[RPBE] In₅Pd₄Ni (P4/mmm), compare: mixture: RPBE equilibrium volume = 18.12 A^3/atom, ΔE_f (RPBE) = -0.381 eV per atom
[RPBE] ZnAlSbTe (R3m), compare: mixture: RPBE equilibrium volume = 30.87 A^3/atom, ΔE_f (RPBE) = -0.338 eV per atom